Calculated properties

We ran AK13 on CdHfN2 (space group P3m1, #156) and found that its mean electron mass is 0.27 m_e. We ran HSE06 on the (10-10) face of Ru2Ir2CuAl3 (space group R-3m, #166) (film thickness 6.1 Å) and found that its work function is 4.66 eV. When a Cd substitutional on Zn (site 1 of 3) in Mg2Zn5O7 (space group C2/m, #12) (1 in every 15 substituted) is calculated with r2SCAN+D3(BJ)-ATM, the substitution energy is 1.11 eV. When the (11-20) face of SrPtSb (space group P-6m2, #187) (film thickness 11.3 Å) is calculated with HSE06, the work function is 3.89 eV. When the (110) surface of ScAuCuGa (space group F-43m) (11.2 Å film) is calculated with LDA (remark: doubtful: it includes the strain energy of another functional's geometry), the surface energy is 1.50 J/m2. We ran AM05 on the (100) face of Mn4RhCo3 (space group I4/mmm, #139) (film thickness 10.1 Å) and found that its net moment is 2.17 μB/atom. We ran PBEsol on a Se substitutional on N (site 3 of 4) in Hf3Ti3C2N4 (space group P4mm, #99) (1 in every 16 substituted) and found that its density of states within about 0.4 eV of the Fermi level is 0.255 states/eV per atom. When rinneite (K3NaFeCl6) is calculated with HSE06 (remark: doubtful: the cell's symmetry or starting geometry may have kept it from a lower structure), the calculated widest gap near the Fermi level is 3.730 eV and the calculated gap between filled and empty levels is 3.730 eV. When a neutral native In interstitial in ordered In0.875Al0.125As (space group R3m, #160) (48-atom cell, μi = μi(pure element)) is calculated with HSE06 (remark: doubtful: it includes the strain energy of another functional's geometry), the defect formation energy is 2.85 eV. When Mg4CeNdSi4 (space group I4/mmm) is calculated with PBEsol, the density is 4.047 g/cm³, the mean distance to the nearest neighbour is 2.637 Å, the lattice constant a is 5.920 Å, the lattice constant c is 11.57 Å, the mean distance from Ce to its 16 nearest neighbours is 3.370 Å and the mean distance from Nd to its 16 nearest neighbours is 3.370 Å. We ran r²SCAN on the (010) surface of BeCdHgTe3 (space group Cm) (4.3 Å film) and found that its surface energy is 0.19 J/m2. We ran HSE06 on a Li substitutional on Zn in Sr2ZnIn2 (space group C2/m, #12) (1 in every 6 substituted) and found that its density of states within about 0.4 eV of the Fermi level is 0.571 states/eV per atom. When a neutral In vacancy (next to 1 In, 2 S and 1 Se) in a sheet of In2SeS (32-atom cell) is calculated with HISS (remark: doubtful), the electron affinity is 6.47 eV. When a neutral Te vacancy defect (next to 6 Sn) in InSn3Te4 (space group P4/mmm, #123) (32-atom cell, μi = μi(pure element)) is calculated with HSE06 (remark: doubtful: it includes the strain energy of another functional's geometry), the defect formation energy is 1.86 eV. When HfZrTa2Si2 (space group I4mm, #107) is calculated with BEEF-vdW, the density of states within about 0.2 eV of the Fermi level is 0.489 states/eV per atom. We ran SevenNet-l3i5+D3(BJ) (machine-learned potential) on Cs3IrH6 (space group Fm-3m, #225) and found that its volume is 18.1 Å³/atom.